Computed values

optB88-vdW//r²SCAN+rVV10 run on clean (110) surface of tungsten, reaction Hf(NEtMe)4 → C12H31HfN4* + H* (by C-H scission; Hf(NEtMe)4 = tetrakis(ethylmethylamido)hafnium) at a full inhibitor layer of acetylacetone (enol) (bound by Hacac → C5H7O2* + ½ H2; 2.7 per nm²), less one molecule per cell,, 1.48 nm² surface unit cell (remark: not checked against measurements; an unconfirmed saddle) finished: transition-state energy relative to the separated reactants = -0.45 eV, activation energy from the adsorbed state = 0.78 eV, ΔETS = ETS(with inhibitor) − ETS(without inhibitor), best site on each surface = 2.27 eV
r²SCAN+rVV10 run on amorphous TiO2 with 4.1 OH/nm², reaction O-H* + HfCl4 → O-HfCl3* + HCl at a full inhibitor layer of 3-hexyne (bound by hexyne + H* → C6H11*; 2.7 per nm²), less one molecule per cell,, 1.46 nm² surface unit cell (remark: not checked against measurements; an unconfirmed saddle; one patch of a glass that a learned potential made) finished: transition-state energy relative to the separated reactants = -1.25 eV, activation energy from the adsorbed state = 0.99 eV, ΔETS = ETS(with inhibitor) − ETS(without inhibitor), best site on each surface = 0.22 eV
optB88-vdW//r²SCAN+rVV10 run on amorphous SiO2 with 4.1 OH per nm², reaction O-H* + MoO2Br2 → O-MoO2Br* + HBr at a full inhibitor layer of (dimethylamino)trimethylsilane (bound by SiMe3(NMe2) + H* → SiC3H9* + C2H7N; 2.8 per nm²), less one molecule per cell,, 1.45 nm² cell (remark: not checked against measurements; one patch of a glass that a learned potential made; the slab has a lower form) finished: transition-state energy relative to the separated reactants = 0.17 eV, activation energy from the adsorbed state = 0.86 eV, ΔETS = ETS(with inhibitor) − ETS(without inhibitor), best site on each surface = 0.16 eV, reaction energy from the separated reactants to the adsorbed products = -0.32 eV, ΔE_rxn (separated reactants → separated products) = 0.09 eV
rev-vdW-DF2//r²SCAN+rVV10 run on clean (0001) surface of ruthenium, reaction HfCl4 → HfCl4* (between the inhibitors) at a full inhibitor layer of ethanol (bound by EtOH → C2H5O* + ½ H2; 5.7 per nm²), 1.57 nm² surface unit cell (remark: not checked against measurements; the inhibitors move aside, over an unknown barrier; the top may be a constrained point on the way into the layer) finished: transition-state energy relative to the separated reactants = -0.04 eV, activation energy from the adsorbed state = 0.11 eV
ωB97M-V//r²SCAN+rVV10 run on H-precovered 4H-SiC(000-1) surface with bilayer steps, bare only where the reaction needs open sites, reaction B(CH3)3(g) → B(CH3)2* + CH3* (dissociative adsorption) at two neighbouring atoms of a step's edge (bare Si and bare Si), surface cell area 2.62 nm² (remark: r2SCAN+rVV10 missed its lab check on barriers; a spin crossing wasn't calculated; a structure isn't fully relaxed; its electronic state is in doubt) finished: transition-state energy relative to the separated reactants = -1.26 eV
PBE0-D3(BJ) on r²SCAN+rVV10 geometries run on amorphous HfSiO4, reaction Si-O + H2O → Si-OH + H-O of one molecule with one Si-O bond, at one 1.62 Å bond picked as typical, with the attacked Si bonded to 4 O, and the leaving O to 2 Si at an angle of 133° to the bond (remark: barely checked against measurements; a learned potential made the glass; probably about 0.2 eV too low, to judge by coupled cluster on molecules; the search is unsure in glasses with a metal) finished: ETS (vs. free gas + empty glass) = 1.49 eV, activation energy Ea from the lowest-energy pre-reaction state at the bond = 1.86 eV
optB88-vdW//r²SCAN+rVV10 run on clean (111) surface of copper, reaction [CH3O3S]* + Ru(EtCp)2 → EtCp* + [CH3O3S]Ru(EtCp) (Ru(EtCp)2 = bis(ethylcyclopentadienyl)ruthenium) at a full inhibitor layer of methanesulfonic acid (bound by MeSO3H → CH3SO3* + ½ H2; 5.4 per nm²), 1.48 nm² surface unit cell (remark: not checked against measurements; a higher saddle may lie on the way; a surface atom is drawn up, over an unknown barrier; an inhibitor lifts off the surface, over an unknown barrier; from a constrained structure, not a true saddle; the reference layer relaxed to a lower form; the true top may be higher) finished: transition-state energy relative to the separated reactants = 2.77 eV, activation energy from the adsorbed state = 3.61 eV
ωB97M-V//r²SCAN+rVV10 run on amorphous Al2O3 with 7.2 OH per nm², reaction [C6H5N]H* + Ru(EtCp)2 → [C6H5N]Ru(EtCp)* + EtCpH (Ru(EtCp)2 = bis(ethylcyclopentadienyl)ruthenium) at a full inhibitor layer of aniline (bound by aniline + OH* → C6H6N* + H2O; 4.5 per nm²), less one molecule per cell,, 1.11 nm² cell (remark: not checked against measurements; a higher saddle may lie on the way; one patch of a glass that a learned potential made; the slab has a lower form) finished: transition-state energy relative to the separated reactants = 3.28 eV
r²SCAN+rVV10 run on bare TiN(100) surface, reaction TiCl4 → TiCl3* + Cl* at a full inhibitor layer of bis(dimethylamino)dimethylsilane (bound by SiMe2(NMe2)2 → SiC4H12N* + C2H6N*; 1.1 per nm²), 1.78 nm² surface unit cell (remark: not checked against measurements) finished: transition-state energy relative to the separated reactants = -2.73 eV, activation energy from the adsorbed state = 0.33 eV, ΔETS = ETS(with inhibitor) − ETS(without inhibitor), best site on each surface = 0.40 eV, reaction energy from the separated reactants to the adsorbed products = -3.24 eV
RPBE//r²SCAN+rVV10 run on bare tetragonal W2N(001), of the β-Mo2N type, reaction H2 → H* + H* (with one H going to the surface's N), 1.46 nm² cell (remark: r2SCAN+rVV10 missed its lab check on barriers; its electronic state is in doubt; the slab has a lower form) finished: transition-state energy relative to the separated reactants = 0.87 eV
rev-vdW-DF2 on r²SCAN+rVV10 geometries run on non-crystalline SiCN hydrogenated to 39 at.% H (cell formula Si36N22C28H54), reaction Si-C + HCl → Si-Cl + H-C of one molecule with one Si-C bond, at a typical Si–C linkage of 1.87 Å, target Si bonded to 1 N and 3 C, leaving C to 2 H and 2 Si, with Si–C–X angles of 105°, 113° and 117° (remark: barely checked against measurements; the glass is a bond-switching model; probably about 0.2 eV too low, to judge by coupled cluster on molecules; the highest of 2 saddles) finished: ETS (vs. free gas + empty glass) = 1.77 eV, activation energy Ea from the lowest-energy pre-reaction state at the bond = 2.12 eV
r²SCAN+rVV10 run on clean (110) surface of molybdenum, reaction [C5H4N]* + Mo(NtBu)2(NMe2)2 → NMe2* + [C5H4N]Mo(NtBu)2(NMe2)* (Mo(NtBu)2(NMe2)2 = bis(tert-butylimido)bis(dimethylamido)molybdenum) at a full inhibitor layer of pyridine (bound by pyridine → C5H4N* + ½ H2; 4.6 per nm²), 1.54 nm² surface unit cell (remark: not checked against measurements; from a constrained structure, not a true saddle) finished: transition-state energy relative to the separated reactants = 4.33 eV, activation energy from the adsorbed state = 5.11 eV